Calculated properties

tetragonal Al4Co3Rh in #123, Ru atom occupying a Rh lattice site, 1 in 4; DFT (r2SCAN); density of states within about 0.4 eV of the Fermi energy: 0.369 states/eV per atom
(110)-oriented tetragonal Zn3Pt2Rh surface in #123, 10.7 Å film; BEEF-vdW; surface formation energy: 1.39 J/m²
MnGeCl4 in C2/m, sheet, 2 layers; DFT (LDA); EA: 4.80 eV
(101)-oriented tetragonal AuRu4Sc5 surface in #123, 9.4 Å film; HSE12; E_vac − EF: 3.33 eV